| formula | symmetry | case | theory | E_surf [J m-2] |
|---|---|---|---|---|
| orthorhombic Cd2MgS2Se | #44 | (100) surface, 8.3 Å thick film | DFT (r2SCAN) | 0.48 |